Simulation summary

Within DFT-PBEsol, the Ti-W-Cu-Al compound Ti2WCu4Al (P2_1/m, monoclinic) is found to have an elastic Debye temperature of 347.4 K.
Within MEAM (force field), Ti2NiAl (I4/mmm) is found to have a lowest optical phonon at the zone centre (negative if imaginary) of 185.9 cm⁻¹.
A (10-11) slab of Au-In-Ga compound Au4InGa2 (R-3m, rhombohedral) (t_film = 7.3 Å) was studied in HISS, where its calculated band gap equals 0.00 eV.
Within hybrid DFT (HSE06), a neutral barium vacancy defect (Vac_Ba) in Ba2Cu4SnGe3 (barium copper tin germanide) (P-4m2, tetragonal) (30-atom supercell) is found to have a density of states within about 0.4 eV of the Fermi level of 0.415 states/eV per atom.
Within hybrid DFT (HSE06), NbRuPt2 (P4/mmm) is found to have an energy of formation of -0.67 eV per atom.
Within hybrid DFT (HSE06), a neutral Si interstitial in Ba3Fe3Si2TaO14 (P321) (46-atom cell) (remark: not the ground state; doubtful: the result may owe much to the strain of another method's geometry) is found to have a calculated widest gap near the Fermi level of 0.873 eV and a calculated gap between filled and empty levels of 0.667 eV.
A neutral lead self-interstitial (Pb_i) in Pb4S2SeTe (C2, monoclinic) (32-atom host supercell, chemical potentials taken from the elemental phases) was studied in TM (remark: doubtful: it includes the strain energy of another functional's geometry), where its defect formation energy equals 1.64 eV.
Within DFT (r2SCAN), iron substituting for nickel (Fe_Ni) in Ni2Mn3O8 (nickel manganese oxide) (C2/m, monoclinic) (1 out of 8) is found to have a calculated widest gap near the Fermi level of 1.104 eV and a calculated gap between filled and empty levels of 0.176 eV.
Within r²SCAN+SOC, nitrogen substituting for oxygen (N_O) (site 1 of 2) in KNaWO2F4 (P4/nmm, tetragonal) (25% N doping) (remark: doubtful) is found to have a calculated widest gap near the Fermi level of 1.392 eV.
Cs2CaCl4 (cesium calcium chloride) (I4/mmm, tetragonal) was studied in DFT-PBEsol, where its calculated band gap equals 5.15 eV.
Neutral antisite rhodium on the yttrium sublattice (Rh_Y) (next to 3 Mg, 12 Rh and 1 Y) in Mg-Y-Rh compound MgY3Rh8 (Cm, monoclinic) (36-atom supercell) was studied in N12, where its density of states within about 0.4 eV of the Fermi level equals 0.940 states/eV per atom.
LiSr2RuO6 (lithium strontium ruthenium oxide) (I4/m, tetragonal) was studied in SevenNet-l3i5 (machine-learned potential), where its elastic constant C44 equals 18.91 GPa, its Poisson's ratio (Hill average) equals 0.398, its longitudinal speed of sound in a polycrystal equals 4.998 km/s, its transverse speed of sound in a polycrystal equals 2.055 km/s and its elastic Debye temperature equals 299.9 K.
Lead substituting for silver (Pb_Ag) in Y-Ag-Al compound Y3Ag2Al (P4/mmm, tetragonal) (1 out of 8) was studied in r²SCAN-L (remark: doubtful: it includes the strain energy of another functional's geometry), where its substitution energy equals -0.39 eV.
BaAg2F12 (barium silver fluoride) (P-4m2, tetragonal) was studied in r²SCAN+D3(BJ), where its mean electron mass equals 0.91 electron masses.
Ir3Si2 (iridium silicide) (P-3m1, trigonal) was studied in r²SCAN-L, where its density of states within about 0.2 eV of the Fermi level equals 0.203 states/eV per atom.
A neutral Mg-on-Cd antisite (site 1 of 3) in MgCd5Te6 (P-4m2) (24-atom cell) was studied in DFT (r2SCAN), where its calculated widest gap near the Fermi level equals 1.516 eV and its calculated gap between filled and empty levels equals 1.516 eV.
In4AlP5 (indium aluminum phosphide) (I-4m2, tetragonal) was studied in HSEsol, where its mean electron mass equals 0.11 electron masses.
Within PET-OMAD-S (machine-learned potential), a neutral titanium vacancy defect (Va_Ti) in Ti-V-Ir compound TiV2Ir (P4_2/mmc, tetragonal) (32-atom host supercell, chemical potentials taken from the elemental phases) is found to have a defect formation energy of 2.32 eV.
Within hybrid DFT (HSE06), the Mg-Ti-Au compound Mg2TiAu3 (P4/mmm, tetragonal) is found to have a density of states within about 0.2 eV of the Fermi level of 0.356 states/eV per atom, a spin polarisation near the Fermi level of 2.14 % and a largest spin moment on one atom of 0.951 μB.
SrCaAuAg (F-43m) was studied in DFT-PBEsol, where its energy of formation equals -0.47 eV per atom.
Within r²SCAN+D3(BJ), a neutral magnesium vacancy defect (Vac_Mg) (next to 1 S and 3 Se) in Mg3Zn4S2Se5 (R3m, rhombohedral) (42-atom host supercell, chemical potentials taken from the elemental phases) (remark: doubtful: it includes the strain energy of another functional's geometry) is found to have a defect formation energy of 5.64 eV.
Within BLYP+D3(BJ), iodine substituting for selenium (I_Se) (site 2 of 4) in In5Ga3Te4Se4 (P3m1, trigonal) (1 out of 12) (remark: doubtful: it includes the strain energy of another functional's geometry) is found to have a substitution energy of 0.34 eV.
A (100) slab of LaZnRhGe2 (lanthanum zinc rhodium germanide) (I-4m2, tetragonal) (t_film = 6.2 Å) was studied in r²SCAN+SOC, where its surface energy equals 1.30 J/m².
A (101) film of TaAu (about 8 Å thick ({221} on the underlying cubic axes), with Pd for the outermost Au) was studied in DFT-PBEsol, where its mean distance to the nearest neighbour equals 2.753 Å, its height between the outermost atoms equals 6.766 Å and its distance from a replaced site to the nearest atom of the rest of the film equals 2.747 Å.
The (110) surface of NaCNS (Pnma) (9.6 Å film) was studied in DFT-PBEsol, where its ionization potential equals 5.23 eV.
Within SCAN+rVV10, MgZn2SnSe4 (magnesium zinc tin selenide) (I-42m, tetragonal) is found to have an energy of formation of -0.68 eV per atom.
A (11-20) slab of KPF6 (potassium hexafluorophosphate) (R-3, rhombohedral) (t_film = 11.0 Å) was studied in HSE12s, where its ionization potential equals 11.54 eV.
A (101) slab of MnFe2F8 (manganese iron fluoride) (I-42m, tetragonal) (t_film = 8.7 Å) was studied in LDA+U (remark: not the ground state), where its electron affinity equals 7.32 eV.
Within DFT-PBEsol, the (11-20) InGa3AsSb3 surface (R3m, rhombohedral) (t_film = 10.8 Å) is found to have an electron affinity of 4.13 eV.
Within TM, a neutral rhodium vacancy defect (Vac_Rh) in AgRhF5 (silver rhodium fluoride) (C2/c, monoclinic) (28-atom supercell) is found to have a density of states within about 0.4 eV of the Fermi level of 0.552 states/eV per atom, a spin polarisation near the Fermi level of -37.26 %, a net spin moment of the cell of 3.005 μB and a largest spin moment on one atom of 0.638 μB.
Within DFT-PBEsol, HgTe (mercury telluride) (P4_2/mnm, tetragonal) is found to have a calculated band gap of 0.00 eV. As measured, HgTe (F-43m) has a band gap of 0.0 eV (300 K).
Within rVV10, a sheet of NbOBr2 (C2) (1 layer) is found to have an electron affinity of 5.00 eV.